[PBE0-D3(BJ)] gas-phase reaction AlEt3(C2H4) → AlEt3 + C2H4 (remark: a ligand is only loosely held): min. d(Al-C) to the dissociating ligand, reactant structure = 2.602 Å, longest aluminum-carbon distance to the departing ligand in the reactant = 2.609 Å, total Wiberg-Mayer bond index to the leaving ligand = 0.27, Bader charge of the leaving ligand in the reactant = 0.00 e, unrelaxed electronic dissociation energy = 59 kJ/mol
[r2SCAN+rVV10] pseudomorphic Al overlayer on Mg(0001), 3 atomic layers thick: workfunction = 4.44 eV, shortest bond from the contact layer to a substrate Mg atom = 2.95 Å, unsigned Hirshfeld spin moment per atom in the outermost layer = 0.00 μ_B
[optB88-vdW//rev-vdW-DF2] step in which adsorbed Ta(CH3)3Cl and adsorbed AlH(CH3)2Cl react to give adsorbed Ta(CH3)4Cl and adsorbed AlH(CH3)Cl on Al-terminated Al3Ta(110) (remark: the same calculation in rev-vdW-DF2 missed its lab check; close to its periodic image, so may depend on the cell's size): activation energy E_a (reference: reactants adsorbed separately) = 1.98 eV
[HSE06] Re-for-Mo substitution in a suspended 2H Janus MoSSe monolayer (remark: such sites, shapes and spins missed their lab check): total spin magnetization for charge state +1 = 0.0 μ_B, nearest-neighbour Re–S distance in charge state +1 = 2.37 Å, net Bader charge of Re in the +1 charge state = 0.86 e, total spin magnetization for charge state 0 = 1 μ_B, nearest-neighbour Re–S distance in charge state 0 = 2.35 Å, net Bader charge of Re in the 0 charge state = 0.89 e
[rev-vdW-DF2 on r2SCAN+rVV10 geometries] one Cs atom on free-standing monolayer h-BN with a single B vacancy whose 3 rim atoms are replaced by O (remark: the same calculation in r2SCAN+rVV10 missed its lab check): adsorption energy at the most stable site, relative to the isolated atom (positive = bound) = 0.53 eV, saddle-point energy for permeation relative to the free atom = 6.61 eV, energy at the global minimum site vs. adatom on the pristine sheet = -0.23 eV, relative energy of the pass-through transition state (zero: adatom on pristine sheet) = 6.91 eV
[rev-vdW-DF2] Si2Cl6 adsorbed on Si-terminated IrSi(011) (axes b < a < c) (remark: this method missed its lab check): adsorption energy, with more negative values meaning stronger binding = -0.56 eV, E_form (ref. HCl(g), SiH4(g), H2(g)) = -5.31 eV
[HSE06 on r2SCAN+rVV10 geometries] HfO2 in the orthorhombic Pbcn structure with 6.25% Sc on the cation sublattice and 1.56% charge-compensating vacancies on the O sublattice, film constrained in plane to the (001) net of the polar phase, biaxially strained by -3%, own lowest-energy orientation, alloy modeled by one Hf30Sc2O63 SQS (remark: not checked against measurements): energy relative to the polar orthorhombic Pca2_1 film = -52.6 meV per formula unit
[harmonic transition-state theory on RPBE//rev-vdW-DF2] hydrogenation of hfac* by N2H4* to hfacH* and NH2NH* on Ir(111), Hhfac: hexafluoroacetylacetone (enol), hfac: hexafluoroacetylacetonate: log10 of the reverse rate constant in s⁻¹ at 300 °C, per site at unit coverages = 10.4
[ωB97M-V//ωB97X-D3(BJ)] gas-phase dissociation MoO2Cl2(NHMe2)⁻ → MoO2Cl2⁻ + HNMe2 (remark: not checked against measurements): dissociation energy (T = 0 K) = 0.48 eV
[PBEsol on HSE06 geometries] diamond cubic silicon, Co at a substitutional site, charge -1, spin 1, about Cs symmetry, nucleus: Si with 4 Si at 2.34 to 2.36 Å, 5.93 Å from the atom with the most spin: Voronoi atomic spin population ρ = 0.023 electrons
[HSE06 (relaxed in HSE06)] substitutional nitrogen impurity (N_O) in amorphous InGaZnO4, O site with Ga–O = 1.89 Å, Zn–O = 2.07, 2.15 Å and In–O = 2.13 Å before defect formation (remark: a learned potential made the glass; not checked against measurements, and a related check on crystals missed; one site in one model): defect correlation energy U_eff = 0.01 eV
[HSE06 on r2SCAN geometries] a-GaZnO (Ga:Zn = 2:1), O atom (neighbours Ga at 1.86 Å (which has 3 O), Ga at 1.87 Å (4 O), Ga at 2.06 Å (5 O); 2.69 Å from the defect) at an O vacancy holding one H (charge 0; as H on metal; the missing O was bonded to 2 Ga and 1 Zn; nearest metals Ga at 1.6 Å, Ga at 1.8 Å, Zn at 2.1 Å, Ga at 3.2 Å and Ga at 3.3 Å) (remark: a learned potential made the glass; this form is never the stable one in HSE06): s-projected atomic spin population (PAW sphere) = 0.006 electrons, p-projected spin density integrated over the atomic PAW sphere = 0.065 electrons
[B2GP-PLYP-D3(BJ)//ωB97X-D3(BJ)] dissociative ionization of gas-phase CBrI2 by electron impact to give CBrI⁺ + I + 2e⁻ (remark: not checked against measurements): 0 K thermochemical threshold energy = 10.21 eV
[r2SCAN on r2SCAN+rVV10 geometries] Si-face 4H-SiC(0001) with 1 ML of H in on-top sites, Mo atom (in ClMoO2; bonded to 2 O and Cl, and to Si of the surface) of the adsorbed product of the step Si-H* + MoO2Cl2 → Si-MoO2Cl* + HCl, adsorbed at a surface density of 1.02 × 10¹⁴ per cm² (remark: the product may have lower forms): initial-state Bader charge of Mo (no core hole) = 2.05 e
[r2SCAN+rVV10] rutile cell of 12 TiO2 formula units with 2 Ti replaced with Lu and 1 O atom removed, lowest-energy configuration found, zero stress, space group Pm, axes of the ideal rutile cell with a ≤ b (remark: this method missed its lab check; the rutile cell can't hold a distortion that may lower it; the cell is polar, so this may be a frozen ferroelectric's response; undoped rutile TiO2 comes out much too soft): soft phonon frequency for polarization along a = 266 cm^-1, soft-mode frequency ω_s in the b direction = 266 cm^-1, soft-mode wavenumber along c = 208 cm^-1, soft-mode fraction of the ionic dielectric constant along a = 0.11, soft-mode fraction of the ionic dielectric constant along b = 0.11, soft-mode dielectric strength normalised to the sum over all polar phonons (E ∥ c) = 0.26
[r2SCAN] a-InGaZnO (In:Ga:Zn = 3:1:2), O atom (bonded to 2 In, 1 Ga and 1 Zn at 1.82 to 2.29 Å), defect-free, melt-quenched sample 6 (remark: such values missed their lab check; a learned potential made the glass): NQCC C_Q for ¹⁷O = 3.49 MHz, EFG asymmetry parameter η = 0.36
[r2SCAN+rVV10] tetragonal PbTiO3(001) thin film (space group P4mm) with platinum (001) top and bottom electrodes shorted together, 17 cation planes thick, ending in PbO, fcc Pt strained to fit the film, abrupt single-domain model, with Sr in place of all the outermost cations at its top interface, polarized toward the top interface (remark: not checked against measurements; carriers spilled into the film in r2SCAN+rVV10, so barriers and fields reflect a pinned band edge, not the interface): out-of-plane polarization at the film center normalized to the bulk value = 72 %
[rev-vdW-DF2//r2SCAN+rVV10] bare β-Si3N4(0001), etch step CHF3(g) → CHF (on 1 N) + 2 F (each on 1 Si), with the surface's Si-N parted (CHF3 breaking its C-F bond), 1.50 nm² cell (remark: not checked against measurements; the surface is metastable, as it has a lower form): reaction energy from separated reactants to product = -5.39 eV
[LC-ωPBE-D3(BJ)/SMD//B3LYP-D4] the aqueous cleavage of the Si-N bond of Si(NH2)3-NHSiH3 (a cluster model of silicon nitride) by NH3, 3 further explicit waters, etchant at 1 mol/L, associative path (remark: this method missed its lab check; ωB97M-V's Si-N barriers are far below those from measured etch rates): free energy of activation ΔG_act (25 °C, max. rise from reactants or any prior minimum) = 102.3 kJ/mol, log10 of the per-bond transition state theory rate in s⁻¹ at 25 °C in 1 M etchant = -5.1
[rev-vdW-DF2] MoCp2Cl2 adsorbed on Mo(110) (remark: some starts fell apart, so it may be short-lived): nearest-neighbour distance from adsorbate Mo to surface Mo = 3.22 Å, smallest bond length between C of the adsorbate and Mo of the surface = 2.22 Å, smallest bond length between H of the adsorbate and Mo of the surface = 2.03 Å, smallest bond length between Cl of the adsorbate and Mo of the surface = 2.48 Å, longest intra-adsorbate Mo-C bond length = 2.35 Å, r_max(C–C), adsorbate-internal bonds = 1.55 Å
[ωB97X-D3(BJ)] gaseous Ru(tBu-dad), name: (1,4-di-tert-butyl-1,4-diazabutadiene)ruthenium (remark: a ground state's spin is unsure): Hirshfeld charge of the ruthenium atom = 0.22 e, Hirshfeld charge on the 1,4-di-tert-butyl-1,4-diazabutadiene ligand = -0.21 e, unpaired spin population on ruthenium from Hirshfeld analysis = 1.43, Hirshfeld spin population on the 1,4-di-tert-butyl-1,4-diazabutadiene ligand = 0.57
[r2SCAN] P42/nmc-phase ZrO2 whose cation sites are 12.5% Tm and whose O sites are 3.12% vacant, the vacancies compensating the dopant, zero stress, one Zr28Tm4O62 special quasirandom structure (SQS) (remark: not checked against measurements): mean high-frequency relative permittivity = 4.93
[LAK] LiLaSn2 in Cmcm, r2SCAN structure, axes c < a < b: mean Fermi velocity v_F = 6.96 ×10⁵ m/s
[PBEsol on r2SCAN+rVV10 geometries] free-standing (101) slab of tetragonal (P42/nmc) HfO2 with 6 cation layers, indexed using lattice constants 3.6 × 3.6 × 5.2 Å, uncoated, 1 V_O and 2 Hf-site In per lateral cell of 45 Å², dopants confined to the outermost cation plane (remark: not checked against measurements; includes the doped film's leaving its phase): solution energy (taking up bixbyite In2O3 and giving off monoclinic HfO2) = -0.485 eV per In, doping-induced change in the vacuum level difference (dopant-side surface minus opposite surface) = 1.85 eV